First-principles data

Calculations on an interstitial vanadium atom in Ge-I (at the measured lattice, charge +1, spin 2, about Td symmetry, nucleus: Ge with 4 Ge at 2.43 to 2.51 Å and 1 V at 2.57 Å, 2.57 Å from the atom with the most spin, mean of 4 alike) with DD-PBE0 on HSE06 geometries (remark: a mean over unlike nuclei or directions; the isotropic part lacks core polarization) yield a ⁷³Ge isotropic HF parameter a of 3.46 MHz and an anisotropic ⁷³Ge hyperfine coupling constant b (A∥ = a + 2b) of 0.21 MHz.